DFT results

r²SCAN+rVV10 run on bare Mo(110), surface Mo atom (bonded to 10 Mo, and to S of the adsorbate; level with the adsorbate-free surface's top heavy atom) beside reacted SF6 (split into S (on Mo) and 6 × F (on Mo)), coverage 0.89 per nm² (remark: other products may be lower) finished: lower end of the Mo–Mo bond-length range = 2.56 angstrom, longest Mo–Mo bond = 3.29 angstrom, d(Mo–S_ads) = 2.38 angstrom